Calculated properties

Formula, Space group, Method, Film's extinction coefficient k at 248 nm, Film's refractive index n at 248 nm
GdScGe, I4/mmm, "r2SCAN, with independent particles", 2.04, 2.15